Simulation summary

[DFT-LDA] tetragonal AgInSnTe4 in I-4, substitutional Cl on the Te site (ClTe), site fraction 1/20: computed width of the largest electronic gap close to E_F = 0.454 eV, computed energy gap between occupied and unoccupied states = 0.000 eV
[r²SCAN+rVV10] BaTaRhO6 in P312, Cl substituting for O, 16.7% Cl: computed width of the largest electronic gap close to E_F = 1.187 eV, computed energy gap between occupied and unoccupied states = 0.344 eV
[HSE06 hybrid DFT] monoclinic As16Li18Se2Th9 in C2/m, close dopant pair: computed width of the largest electronic gap close to E_F = 1.411 eV, computed energy gap between occupied and unoccupied states = 0.000 eV
[HSE06 hybrid DFT] bixbyite In2O3 in Ia-3, Rh substituting for In (site 1 of 2), 1 in 16 (remark: doubtful): computed width of the largest electronic gap close to E_F = 1.840 eV [lab value: undoped In2O3 (Ia-3): band gap 2.7 eV (300 K, indirect)]